Within HSE06 on r²SCAN geometries, an O atom (bonded to 4 In; 3.77 Å from the defect) at an O vacancy (charge +2; the missing O was bonded to 3 In and 1 Zn; nearest metals Zn at 2.1 Å, In at 2.4 Å, In at 2.6 Å, In at 2.7 Å and Zn at 2.8 Å) in amorphous In-Zn-O with In:Zn = 1:1 (remark: such values missed their lab check; a learned potential made the glass) is found to have a ¹⁷O NMR quadrupolar coupling parameter C_Q of 2.10 MHz.
An O atom (bonded to 3 Ga; 3.67 Å from the defect) at an O vacancy holding one H (charge +1; as H on metal; the missing O was bonded to 3 Ga; nearest metals Ga at 1.9 Å, Ga at 2.2 Å, Ga at 2.3 Å, Ga at 3.3 Å and Ga at 3.7 Å) in amorphous Ga2O3 was studied in HSE06 on r²SCAN geometries (remark: such values missed their lab check; a learned potential made the glass), where its ¹⁷O NMR quadrupolar coupling parameter C_Q equals 5.77 MHz.